Simulation summary

compound & space group & case & method & remark & result \\
\hline
La3Ta0.7Sb0.3O7 & Cmcm & random alloy & DFT-r2SCAN & - & mean nearest neighbour distances (Ta–O) 2.00 Å; mean nearest neighbour distances (Sb–O) 2.00 Å \\
C0.933Sn0.067 & Fd-3m & random solid solution & DFT-r2SCAN & Its mixing energy is beyond any such alloy's, so the calculation probably failed & mean nearest neighbour distances (C–C) 1.61 Å; mean nearest neighbour distances (C–Sn) 1.96 Å; mean nearest neighbour distances (Sn–Sn) 2.35 Å \\
Hf0.65Zr0.35Se3 & P21/m & random alloy & r2SCAN+rVV10 & - & mean nearest neighbour distances (Hf–Se) 2.76 Å; mean nearest neighbour distances (Zr–Se) 2.78 Å \\
SnO1.738S0.262 & P42/mnm & random solid solution & DFT-r2SCAN & - & mean nearest neighbour distances (Sn–O) 2.10 Å; mean nearest neighbour distances (Sn–S) 2.40 Å \\
V3Se2Te2 & C2/m & random solid solution & DFT-r2SCAN & - & mean nearest neighbour distances (V–Se) 2.62 Å; mean nearest neighbour distances (V–Te) 2.77 Å \\
Nb0.75Sc0.25B2 & P6/mmm & random solid solution & DFT-r2SCAN & - & mean nearest neighbour distances (Nb–B) 2.46 Å; mean nearest neighbour distances (Sc–B) 2.45 Å \\
Gd0.5Y0.5VO3 & Pnma & random solid solution & r2SCAN+U & - & mean nearest neighbour distances (Gd–O) 2.45 Å; mean nearest neighbour distances (Y–O) 2.43 Å \\
FeNiMnAl & I4/mmm & random solid solution & DFT-r2SCAN & - & mean nearest neighbour distances (Ni–Al) 2.51 Å \\
MgSi0.875Ge0.125N2 & Pna21 & random solid solution & DFT-r2SCAN & - & mean nearest neighbour distances (Si–N) 1.75 Å; mean nearest neighbour distances (Ge–N) 1.85 Å \\
GdTa0.75Nb0.25O4 & C2/c & random solid solution & DFT-r2SCAN & - & mean nearest neighbour distances (Ta–O) 1.90 Å; mean nearest neighbour distances (Nb–O) 1.89 Å \\
Sc1.25Gd0.75O3 & Ia-3 & random solid solution & DFT-r2SCAN & - & mean nearest neighbour distances (Sc–O) 2.15 Å; mean nearest neighbour distances (Gd–O) 2.29 Å \\
Mg0.75Zn0.25SiP2 & I-42d & random solid solution & DFT-r2SCAN & - & mean nearest neighbour distances (Mg–P) 2.52 Å; mean nearest neighbour distances (Zn–P) 2.41 Å \\
In1.25Lu0.75O3 & Ia-3 & random solid solution & DFT-r2SCAN & - & mean nearest neighbour distances (In–O) 2.20 Å; mean nearest neighbour distances (Lu–O) 2.22 Å \\
CuAl0.367Sc0.633O2 & R-3m & random solid solution & DFT-r2SCAN & - & mean nearest neighbour distances (Al–O) 1.94 Å; mean nearest neighbour distances (Sc–O) 2.10 Å \\
BiFe0.625Al0.375O3 & R3c & random solid solution & r2SCAN+U & - & mean nearest neighbour distances (Fe–O) 2.03 Å; mean nearest neighbour distances (Al–O) 1.95 Å \\
PdTe0.75Bi0.25 & P63/mmc & random alloy & DFT-r2SCAN & - & mean nearest neighbour distances (Pd–Te) 2.81 Å; mean nearest neighbour distances (Pd–Bi) 2.86 Å \\
SrZr0.5Ru0.5O3 & Pnma & random solid solution & DFT-r2SCAN & - & mean nearest neighbour distances (Zr–O) 2.08 Å; mean nearest neighbour distances (Ru–O) 2.00 Å \\
Ta2B0.75Co0.25 & I4/mcm & random solid solution & DFT-r2SCAN & - & mean nearest neighbour distances (Ta–B) 2.50 Å; mean nearest neighbour distances (Ta–Co) 2.56 Å; mean nearest neighbour distances (B–B) 2.55 Å; mean nearest neighbour distances (B–Co) 2.29 Å; mean nearest neighbour distances (Co–Co) 2.40 Å \\
Nb0.25Zr0.75B2 & P6/mmm & random solid solution & DFT-r2SCAN & - & mean nearest neighbour distances (Nb–B) 2.51 Å; mean nearest neighbour distances (Zr–B) 2.53 Å \\
Cr1.5Nb1.5B4 & Immm & random solid solution & DFT-r2SCAN & - & mean nearest neighbour distances (Cr–B) 2.34 Å; mean nearest neighbour distances (Nb–B) 2.38 Å \\
Sc0.492Y0.508N & Fm-3m & random solid solution & DFT-r2SCAN & - & mean nearest neighbour distances (Sc–N) 2.32 Å; mean nearest neighbour distances (Y–N) 2.39 Å \\
Ni3Si0.25Ge0.75 & Pm-3m & random solid solution & DFT-r2SCAN & - & mean nearest neighbour distances (Ni–Si) 2.46 Å; mean nearest neighbour distances (Ni–Ge) 2.49 Å \\
Ga0.889In0.111Sb & F-43m & random alloy & r2SCAN+rVV10 & - & mean nearest neighbour distances (Ga–Sb) 2.65 Å; mean nearest neighbour distances (In–Sb) 2.79 Å \\
Y0.25In0.75TaO4 & P2/c & random alloy & DFT-r2SCAN & - & mean nearest neighbour distances (Y–O) 2.26 Å; mean nearest neighbour distances (In–O) 2.18 Å \\
La3Ta0.2Sb0.8O7 & Cmcm & random solid solution & DFT-r2SCAN & - & mean nearest neighbour distances (Ta–O) 2.00 Å; mean nearest neighbour distances (Sb–O) 2.00 Å \\
LaIn0.25Sc0.75O3 & Pnma & random alloy & DFT-r2SCAN & - & mean nearest neighbour distances (In–O) 2.16 Å; mean nearest neighbour distances (Sc–O) 2.11 Å \\
V3Ge0.25As0.75 & Pm-3n & random solid solution & DFT-r2SCAN & - & mean nearest neighbour distances (V–Ge) 2.64 Å; mean nearest neighbour distances (V–As) 2.63 Å \\
Ti0.75Hf0.25Si2 & Cmcm & random solid solution & DFT-r2SCAN & - & mean nearest neighbour distances (Ti–Si) 2.68 Å; mean nearest neighbour distances (Hf–Si) 2.73 Å \\
PbSe0.889S0.111 & Fm-3m & random solid solution & r2SCAN+rVV10 & - & mean nearest neighbour distances (Pb–Se) 3.07 Å; mean nearest neighbour distances (Pb–S) 3.01 Å \\
V1.25In0.75O3 & C2/c & random alloy & r2SCAN+U & - & mean nearest neighbour distances (V–O) 2.05 Å; mean nearest neighbour distances (In–O) 2.17 Å \\
Ru0.75Ag0.25 & P63/mmc & random solid solution & DFT-r2SCAN & - & mean nearest neighbour distances (Ru–Ru) 2.70 Å; mean nearest neighbour distances (Ru–Ag) 2.78 Å; mean nearest neighbour distances (Ag–Ag) 2.73 Å \\
CaMo0.75Mn0.25O3 & Pnma & random solid solution & r2SCAN+U & - & mean nearest neighbour distances (Mo–O) 2.01 Å; mean nearest neighbour distances (Mn–O) 2.09 Å \\